## CoZn13 in C2/m
rev-vdW-DF2 results
shortest Co-Zn interatomic distance: 2.517 angstrom
nearest-neighbour Zn-Zn distance: 2.532 angstrom